Calculated properties

Crystal; System; Method; Remark; Interatomic distance between bonded O and Si atoms [Å]; O–Mo bond length to the adsorbate [Å]
amorphous SiO2 surface at a coverage of 4.1 F atoms per nm²; "surface O atom (bonded to Si, and to Mo of the adsorbate; 0.4 Å below the adsorbate-free surface's top heavy atom) beside reacted Mo(NMe2)4 (inserted into a surface Si-O bond), θ = 0.69 nm⁻²"; r2SCAN+rVV10; "one small patch, and a learned potential made the glass; the surface is metastable, as it has a lower form; other products may be lower"; 1.55; 2.14